DFT results

compound	space group	theory	formation energy from the elements [eV per atom]
ordered Mg0.75Cd0.25S	Pmn21, #31	HSE06 hybrid DFT	-1.38
Sc2PdSn	Fm-3m, #225	DFT (PBEsol)	-0.76
BaCuSi	P213, #198	r2SCAN+rVV10	-0.36
Mn2Ti3SnO12	P21, #4	r2SCAN+U	-2.56
Cs2PtZn	P-3m1	r2SCAN+rVV10	-0.15
Tl2SnB6O12	R-3, #148	r2SCAN meta-GGA	-2.26
MnIr2	Cmcm, #63	r2SCAN meta-GGA	-0.22
Zr3Ni5Pt4	C2/m, #12	r2SCAN meta-GGA	-0.76
Li2TlMgSbSe4	P3m1, #156	r2SCAN+rVV10	-0.93
NaLi4CuSb2	Cc	r2SCAN meta-GGA	-0.57
LuFeC2	Amm2	DFT (PBEsol)	-0.33
Sc5Ti4N7	C2/m, #12	r2SCAN meta-GGA	-1.87
Ba4Sc2Hf2O11	I4/mmm, #139	r2SCAN meta-GGA	-3.53
MnCo4Al5	P4/m, #83	r2SCAN meta-GGA	-0.46
Gd20O23(O2)7	C2/m, #12	r2SCAN+rVV10	-3.31
NaYMnWO6	P-1, #2	r2SCAN meta-GGA	-2.66